DFT results

crystal  system  method  remark  Ru 3d5/2 binding energy shift relative to Ru bonded to 4 O in gas-phase RuO$_{4}$ [eV]  initial-state term of ΔE$_{B}$(Ru 3d5/2) relative to Ru attached to 4 O in RuO$_{4}$ gas [eV]  final-state contribution to the Ru 3d5/2 core-level shift relative to Ru bonded to 4 O in gas-phase RuO$_{4}$ [eV]
H-terminated Si(110) (one H per top-layer Si atom)  Ru atom (in HO4Ru; bonded to H and 4 O, and to 2 Si of the surface) of reacted RuO4 (split into HO3Ru (with H from the slab, on Si) and O (on Si)), coverage 0.80 per nm²  r²SCAN ΔSCF on r²SCAN+rVV10 geometries  not checked against measurements; other products may be lower; less sure for a transition metal in a compound  -10.25  -6.69  -3.56